Calculated properties

ωB97X-D3(BJ) predicts that gaseous Rh(acac)(C2H4)2⁻ (doublet, anion of: (acetylacetonato)bis(ethylene)rhodium) has an E_ZPE of 5.951 eV.